transition-state theory on HSE06-D3(BJ)//r2SCAN+rVV10 predicts that the reaction O-H* + GaMe3 → O-GaMe2* + CH4 (first ligand exchange) on monoclinic HfO2(-111) surface, hydroxylated to 2.3 terminal OH nm⁻² and 2.3 bridging OH nm⁻², with 2.3 H2O nm⁻² (1.31 nm² cell) (remark: r2SCAN+rVV10 missed its lab check on barriers; other bonds change too) has a log₁₀ of the first-order rate constant for reaction from the adsorbed state, in s⁻¹, at 100 °C of 4.7, a log₁₀ of the first-order rate constant for reaction from the adsorbed state, in s⁻¹, at 200 °C of 6.6, a log₁₀ of the first-order rate constant for reaction from the adsorbed state, in s⁻¹, at 300 °C of 7.8 and a log₁₀ of the first-order rate constant for reaction from the adsorbed state, in s⁻¹, at 400 °C of 8.6. r2SCAN+rVV10 gives initially clean Ge(100)-p(2×2) with buckled dimers after adsorption of 9.4 Cl atoms per nm² (1.28 nm² cell) (remark: a rebuilt layer, which a real surface needn't reach; this method missed its lab check on level shifts) a valence band maximum of the slab's upper half relative to vacuum of -6.57 eV and a LUMO energy of the top half of the slab with respect to the vacuum level of -5.35 eV. optB88-vdW on rev-vdW-DF2 geometries gives an ordered monolayer of the thiol C12H10S (R-SH → RS* + ½ H2, R = biphenyl-4-yl) on bare (0001)-oriented cobalt surface (4.76 molecules per nm², 2 per cell) (remark: not checked against measurements; uncertain by about 0.2 μB) an adsorbate-induced shift in the spin moment of the FM slab of -0.5 μB per molecule. r2SCAN gives a substitutional chromium impurity at the nickel site (CrNi) in cubic NiAl (Pm-3m, cubic) a partial charge on chromium from Bader analysis of -0.33 e, a magnetic moment on the Cr atom of 2.95 μ_B, a defect relaxation volume of 5.5 Å^3, a shortest chromium-aluminum distance of 2.56 Å and a shortest chromium-nickel distance of 2.81 Å. harmonic transition-state theory on RPBE//rev-vdW-DF2 gives HCOOH* → HCO* + OH* on Mo(110) precovered with 10.7 O atoms/nm² (1.12 nm² cell) (remark: the layer rearranges into a lower form than its reference; the layer has a lower arrangement that the search missed; the barrier may be far too high, as the path may not begin at the reactant's lowest pose; counts from the reactant's rearranged layer; the top may be too high, as its layer is in a higher form than the reactant's) a log10(k_1/s⁻¹), forward step, T = 200 °C of 5.6, a log10(k_1/s⁻¹), forward step, T = 300 °C of 6.8 and a log10(k_1/s⁻¹), forward step, T = 400 °C of 7.7. r2SCAN-D4//ωB97X-D3(BJ) predicts that the vapor-phase ligand metathesis of GaF3 with BBr3 giving GaBrF2 and BBr2F (remark: not checked against measurements) has an enthalpy change of the reaction at 298 K of -116.2 kJ/mol. r2SCAN ΔSCF on r2SCAN+rVV10 geometries gives an O atom (in C2H2F3O2; bonded to C, and to Si of the surface) of reacted CF3COOH (turned into C2H2F3O2 (with H from the slab, on Si)) on hydrogen-terminated silicon (111) with one hydrogen atom on each outermost silicon atom (coverage 0.87 per nm²) (remark: other products may be lower) an O 1s binding energy (referenced to the vacuum level of the adsorbate-free surface, calibrated to one measured line) of 536.87 eV. ωB97X-D3(BJ) gives the protonolysis reaction WBr5(g) + CH3SH(g) → W(CH3S)Br4(g) + HBr(g) an interatomic distance R(W-S) of the newly created bond in the first product of 2.23 Å, a Mayer bond order of the first product's new tungsten–sulfur bond of 1.48, a charge on W in the first product from Hirshfeld population analysis of 0.37 e, a distance between the newly bonded H and Br atoms in the second product of 1.42 Å and a BO_Mayer(H–Br) of the new bond in product 2 of 0.99. ωB97M-V/SMD//B3LYP-D4 with 12 explicit outer waters gives the aqueous acid–base equilibrium [Sr(C6H6O7)(H2O)6] ⇌ [Sr(C6H5O7)(H2O)5]⁻ + H⁺ + H2O (ligand, in any protonation state: citrate) (remark: this method missed its lab check; the method's mean absolute error on like measurements is 1.6 log units) an acid ionization constant (pK_a) at 25 °C of 2.9 and a standard Gibbs free energy change for the reaction at 25 °C of 16.7 kJ/mol. B2GP-PLYP-D3(BJ)//ωB97X-D3(BJ) predicts that the gas-phase dissociative ionization e⁻ + BPhCl2 → BCl2 + Ph⁺ + 2 e⁻ (remark: not checked against measurements) has a thermodynamic threshold (T = 0 K) of 13.30 eV. r2SCAN+rVV10//rev-vdW-DF2 predicts that H transfer to the surface (SiHCl3* → SiCl3* + H*) on the Si-terminated Mo3Si(110) slab with a preadsorbed I layer of 5.9 atoms nm⁻² (1.35 nm² cell) (remark: the same calculation in rev-vdW-DF2 missed its lab check on clean surfaces' barriers; the barrier may be too high, as the path starts above the reactants' lowest state; the layer rearranges into a higher form than its reference, and a lower one may exist; it binds differently on the clean surface; the clean surface's value is doubtful) has a coverage-induced shift of the transition-state energy from its clean-surface value, both relative to the gas phase of 1.98 eV. HSE06 gives an Al vacancy near the interface of a SiO2 layer on the polar faces of Al0.25Ga0.75N (5.8 Å into the Al0.25Ga0.75N from interface 1, the metal face, (0001), of Al0.25Ga0.75N against SiO2, at a site bonded to 4 N) (remark: one site in one model) a spin-only total magnetic moment of the supercell, charge state 0 of 3 μ_B, a d(N–N), shortest across the vacancy in the 0 charge state of 3.40 Å and a largest atomic Hirshfeld spin population, on N, charge state 0 of 0.72 μ_B. RPBE on r2SCAN geometries predicts that B-for-Ti substitution in amorphous TiN (mean over sites) (remark: not checked against measurements; a learned potential made the glass; some hops differ from the host atom's; only 2 sites gave a value; sites were chosen for an easy hop of the host's atom) has an energy gained on bringing a Ti vacancy from far away to a neighbouring site of 0.42 eV and a difference in vacancy-mediated diffusion activation energy from Ti self-diffusion, taken as barrier difference less vacancy binding energy of -0.09 eV. LDA predicts that Sn-doped polar orthorhombic ZrO2 (Pca2₁) with Sn on 6.25% of cation sites ((001) film at +2% biaxial strain, one quasi-random Zr30Sn2O64 cell, lowest unconstrained path found for polarization reversal in 32 formula units) (remark: not checked against measurements; the path passes a structure below both polar states; its saddle is one of uniform reversal) has an energy barrier for polarization reversal of 17.0 meV per formula unit. r2SCAN gives interstitial Ru in InAlP2 (P-4m2) a net atomic charge of Ru from Bader analysis, defect charge state +2 of 0.01 e, a net atomic charge of Ru from Bader analysis, defect charge state +1 of -0.16 e, a net atomic charge of Ru from Bader analysis, defect charge state 0 of -0.32 e, a net atomic charge of Ru from Bader analysis, defect charge state -1 of -0.53 e and a net atomic charge of Ru from Bader analysis, defect charge state -2 of -0.67 e. HSE06 (partly with r2SCAN force constants) + T-matrix and Boltzmann transport predicts that interstitial Mg in zinc-blende AlP (F-43m) (charge +2, no free-carrier scattering, 1e20 defects/cm³) (remark: the same calculation in r2SCAN missed its lab check on dopants that give free carriers; the defect's scattering is probably a little low) has an average rate of phonon scattering by defects at 1 THz of 0.063 ns⁻¹, an average rate of phonon scattering by defects at 1.5 THz of 0.39 ns⁻¹, an average rate of phonon scattering by defects at 2 THz of 1.5 ns⁻¹, an average rate of phonon scattering by defects at 3 THz of 14 ns⁻¹, an average rate of phonon scattering by defects at 4 THz of 69 ns⁻¹ and an average rate of phonon scattering by defects at 6 THz of 150 ns⁻¹. HSE06 gives the calcium-hydrogen pair (Ca_Al–H_i) in w-AlN (charge -1, spin 1/2, about Cs symmetry, nucleus: N with 4 Al at 1.88 to 1.92 Å, 2.16 Å from the atom with the most spin) (remark: this charge is never the stable one) a principal component of A(¹⁴N) with the smallest absolute value of 7.13 MHz, an intermediate-magnitude principal value of the ¹⁴N hyperfine tensor of 7.16 MHz, a ¹⁴N HFC tensor principal value of greatest magnitude of 15.4 MHz and a core contribution to A_iso(¹⁴N) of -2.38 MHz. HSE06 gives a substitutional antimony impurity at the indium site (SbIn) in cubic InAl3P4 (P-43m, cubic) (an ordered alloy) (remark: the host's gap may be too narrow) an ε(2+/+) − E_v of 1.26 eV, an E_c − ε(2+/+) of 1.14 eV, an ε(+/0) − E_v of 1.66 eV and an E_c − ε(+/0) of 0.74 eV. HSE06 on r2SCAN geometries gives an O atom (bonded to 3 Ga; to 2 Ga without the defect; 3.34 Å from the defect) at an O vacancy (charge +2; the missing O was bonded to 3 Ga; nearest metals Ga at 2.0 Å, Ga at 2.2 Å, Ga at 2.6 Å, Ga at 3.1 Å and Ga at 3.4 Å) in amorphous Ga2O3 (remark: such values missed their lab check; a learned potential made the glass) a C_Q(¹⁷O) of 4.95 MHz. LC-ωPBE-D3(BJ)/SMD//B3LYP-D4 predicts that the aqueous cleavage of the W-O bond of WO2(OH)-OWO2OH (a cluster model of WO3) by acetic acid (3 further explicit waters, etchant at 1 mol/L, a path on which the metal first binds the new group) (remark: this method missed its lab check; includes the metal's uptake of water; the metal may hold too few waters; forms with a further bridge, which can be much lower, were left out) has an activation free energy from the separated reactants to the first transition state (W–O bond formation) at 25 °C of -28.8 kJ/mol, a Gibbs free energy at 25 °C of intermediate Int1 (after the metal binds a new ligand other than water, before bond cleavage) referenced to the infinitely separated reactants of -46.1 kJ/mol, a G(TS2) − G(separated reactants) for H transfer at 25 °C of -29.9 kJ/mol, a ΔG(IM2) relative to isolated reactants (bond unbroken, new metal-bound group other than H₂O, T = 25 °C) of -29.8 kJ/mol and a free energy of the third transition state (W-O bond breaking) with respect to the isolated reactants at 25 °C of -1.1 kJ/mol. HSE06 predicts that the magnesium-nitrogen pair (MgSi–NO) in α-quartz SiO2 (in its lowest form at each charge) (remark: the supercell may bias an open shell's anisotropy; not checked against measurements) has a minimum principal component of the elastic dipole tensor, charge state +2, Fermi level at the valence band maximum (positive for expansion) of -3.6 eV, an elastic dipole P_mid (intermediate eigenvalue, positive for outward expansion of the crystal), charge +2, E_F = VBM of 1.1 eV and a P_max(q = +2, E_F = E_VBM), largest eigenvalue of the elastic dipole tensor (positive = expansion) of 7.4 eV. HSE06 predicts that C on Si's site near the interface of SiO2 on the polar faces of 4H-SiC (model 3) (1.7 Å into the amorphous SiO2 from interface 1, the Si face, (0001), of 4H-SiC against SiO2, at a site bonded to 4 O) (remark: one site in one model; this method missed its lab check) has an effective correlation energy U_eff at charge state -1 of -2.02 eV. rev-vdW-DF2 on r2SCAN+rVV10 geometries predicts that the reaction Ge-Ge + H2 → Ge-H + H-Ge of one molecule with one Ge-Ge bond in GeSe with an amorphous structure (at one 2.5 Å bond picked for a low product, with the attacked Ge bonded to 3 Se and 1 Ge, and the leaving Ge to 4 Ge at angles of 82°, 107° and 112° to the bond) (remark: barely checked against measurements; a learned potential made the glass; probably about 0.2 eV too low, to judge by coupled cluster on molecules) has a reaction barrier measured from the free molecule and the empty glass of 1.81 eV and an E_TS − E(lowest state of the molecule beside the bond) of 1.41 eV. RPBE on r2SCAN geometries gives lithium diffusion by exchange with a vacancy in cubic TiC (Fm-3m, cubic) (on Ti's site, paired with a vacancy of Ti) (remark: the same calculation in r2SCAN missed its lab check; a lower path may be missing) a diffusion activation energy at constant vacancy concentration of 3.34 eV.